First-principles data

According to DFT (PBEsol), a (010) surface slab of Pt$_{2}$B (thickness ≈ 8 Å, Ni substituted for the outermost Pt) has a density of states N(E) averaged over approximately E$_{F}$ ± 0.2 eV of 0.514 states/eV per atom. At the MACE-MPA-0 (machine-learned potential) level, Al$_{5}$Ni$_{3}$Co$_{2}$ (space group No. 12) shows a bulk modulus of 176 GPa. According to r2SCAN meta-GGA, a neutral krypton interstitial defect in La$_{2}$Pd$_{6}$BSn (space group No. 12) (30-atom supercell, elemental reference states) has a ΔE$_{f}$ of 4.09 eV. At the SOGGA level, CoRu$_{3}$Sc$_{4}$ (space group No. 69) shows a density of states N(E) averaged over approximately E$_{F}$ ± 0.4 eV of 0.941 states/eV per atom. At the BEEF-vdW level, the (110) facet of Co$_{4}$NbTi$_{5}$ (space group No. 123) (4.2 Å slab) shows a magnetic moment of 0.00 Bohr magnetons per atom. According to PET-OMAD-S (machine-learned potential), Ga$_{10}$Sc$_{8}$CaBa (space group No. 139) has a formation energy of -0.56 eV atom⁻¹. At the r2SCAN meta-GGA level, AlCr$_{3}$Mn$_{2}$Se$_{8}$ (space group No. 166) shows a maximum atom-resolved spin moment of 4.378 μ_B. According to SevenNet-l3i5 (machine-learned potential), the (110) surface of MnFe5Ni4 (space group P4mm) (5.2 Å film) has a surface energy σ of 1.99 J m-2.